Computed values

## the reaction Ru(CH2CHCHCH2)(PhEt)(g) + H2(g) → Ru(s) + PhEt(g) + 2 C2H4(g), PhEt: ethylbenzene
ωB97M-V with measured sublimation enthalpies results
remark: this method missed its lab check
ΔrH(298 K): -1.21 eV

## reaction Ni(iPr-dad)2(g) + 2 SiH3Cl(g) → NiSi(s) + 10/3 CH3CHCH2(g) + SiCl2(g) + 2 CH3CN(g) + 2 HCN(g) + 5 H2(g), iPr-dad: 1,4-diisopropyl-1,4-diazabutadiene
ωB97M-V with measured sublimation enthalpies and rev-vdW-DF2's formation energy of the solid results
remark: this method missed its lab check
ΔrH(298 K): 5.09 eV

## reaction TiCpCl3(g) + 3 AlH3(N(CH3)3)(g) → TiAl(s) + AlCp(g) + AlCl3(g) + 3 N(CH3)3(g) + 9/2 H2(g)
CCSD(T) with measured sublimation enthalpies and rev-vdW-DF2's formation energy of the solid results
ΔrH(298 K): 1.70 eV

## Mo(CH₂CHCH₂)₄(g) + 12 O₂(g) → Mo(s) + 12 CO₂(g) + 10 H₂(g)
CCSD(T) with measured sublimation enthalpies results
ΔrH(298 K): -52.45 eV

## the reaction Ir(MeCp)(chd)(g) + 12 HCOOH(g) → Ir(s) + 24 CO(g) + 39/2 H2(g), chd: 1,3-cyclohexadiene
ωB97M(2) with measured sublimation enthalpies results
remark: the same calculation in ωB97M-V missed its lab check
ΔrH(298 K): 18.45 eV

## the reaction Ni(dmap)2(g) + 4 SiH2I2(g) → NiSi2(s) + 2 CH3N(CH3)CH2C(CH3)O(g) + 2 SiI4(g) + 5 H2(g), dmap: 1-dimethylamino-2-propoxide
CCSD(T) with measured sublimation enthalpies and rev-vdW-DF2's formation energy of the solid results
ΔrH(298 K): -0.10 eV

## reaction 3 Mo(CO)6(g) + 4/3 SiH3Cl(g) → Mo3Si(s) + 1/3 SiCl4(g) + 18 CO(g) + 2 H2(g)
ωB97M(2) with measured sublimation enthalpies and rev-vdW-DF2's formation energy of the solid results
remark: the same calculation in ωB97M-V missed its lab check
ΔrH(298 K): 7.65 eV

## reaction MoOCl4(g) + 4 SiHCl3(g) + 3 H2(g) → MoSi2(s) + SiCl4(g) + SiCl3OH(g) + 9 HCl(g)
CCSD(T) with measured sublimation enthalpies and rev-vdW-DF2's formation energy of the solid results
ΔrH(298 K): 0.18 eV

## reaction Co(tmeda)Cl2(g) + 3 SiH3N(CH3)2(g) → CoSi2(s) + tmeda(g) + 3 CH3NCH2(g) + SiCl2(g) + 6 H2(g), tmeda: tetramethylethylenediamine
ωB97M(2) with measured sublimation enthalpies and rev-vdW-DF2's formation energy of the solid results
remark: the same calculation in ωB97M-V missed its lab check
ΔrH(298 K): 3.99 eV

## reaction Ta(CH3)3Cl2(g) + 6 SiH3Cl(g) → TaSi2(s) + 3 SiH2Cl2(g) + SiCl2(g) + 9/2 H2(g) + 3 CH4(g)
ωB97M(2) with measured sublimation enthalpies and rev-vdW-DF2's formation energy of the solid results
remark: the same calculation in ωB97M-V missed its lab check
ΔrH(298 K): -2.84 eV

## reaction 13/3 AlH3(N(CH3)3)(g) + TiBr4(g) → Al3Ti(s) + 4/3 AlBr3(g) + 13/3 N(CH3)3(g) + 13/2 H2(g)
ωB97M-V with measured sublimation enthalpies and rev-vdW-DF2's formation energy of the solid results
remark: this method missed its lab check
ΔrH(298 K): -1.40 eV

## reaction 2 TaBr5(g) + 11 Al(CH3)3(g) → Ta2Al(s) + 10 Al(CH3)2Br(g) + 13 CH3(g)
ωB97M(2) with measured sublimation enthalpies and rev-vdW-DF2's formation energy of the solid results
remark: the same calculation in ωB97M-V missed its lab check
ΔrH(298 K): 17.39 eV

## reaction Pt(CH3)2(CO)2(g) + SiH4(g) → PtSi(s) + 2 CO(g) + 2 H2(g) + 2 CH3(g)
CCSD(T) with measured sublimation enthalpies and rev-vdW-DF2's formation energy of the solid results
ΔrH(298 K): 1.51 eV

## the reaction 2 Ru(C6H6)(chd)(g) + 3 SiH4(g) → Ru2Si3(s) + 4 C6H6(g) + 8 H2(g), chd: 1,3-cyclohexadiene
ωB97M(2) with measured sublimation enthalpies and rev-vdW-DF2's formation energy of the solid results
remark: the same calculation in ωB97M-V missed its lab check
ΔrH(298 K): -4.52 eV

## reaction Rh(EtCp)(cod)(g) + 81/4 O2(g) → Rh(s) + 15 CO2(g) + 21/2 H2O(g), cod: 1,5-cyclooctadiene
ωB97M(2) with measured sublimation enthalpies results
remark: the same calculation in ωB97M-V missed its lab check
ΔrH(298 K): -87.08 eV

## reaction 2 Ni(PF3)4(g) + SiCl4(g) + 2 H2(g) → Ni2Si(s) + 8 PF3(g) + 4 HCl(g)
CCSD(T) with measured sublimation enthalpies and rev-vdW-DF2's formation energy of the solid results
ΔrH(298 K): 4.96 eV